DFT results

We ran r2SCAN ΔSCF on r2SCAN+rVV10 geometries on a Cl atom (bonded to Ta; Cl-Ta 2.28 Å; one of 2 alike) of intact adsorbed TaCl5 on clean Si-Co-Si trilayer-terminated CoSi2(111) (adsorption density 0.91 nm⁻²) (remark: not checked against measurements; at best metastable, as a reacted form is lower) and found that its ΔEB(Cl 2p3/2) + Φ(adsorbate-free surface), relative to the average over 5 Cl bonded to Ta in gaseous TaCl5 is -2.24 eV, its initial-state part of the Cl 2p3/2 shift (relative to Cl bonded to Ta in gaseous TaCl5, a mean over 5 such atoms, after adding the adsorbate-free surface's work function) is 0.02 eV and its final-state (screening) part of the Cl 2p3/2 shift (relative to Cl bonded to Ta in gaseous TaCl5, a mean over 5 such atoms, after adding the adsorbate-free surface's work function) is -2.26 eV.